HSE06 hybrid DFT predicts that tetragonal FeSrSi4O10 (P4/ncc, tetragonal) has a sizes of the largest moments within atomic spheres (Fe) of 3.46 μB.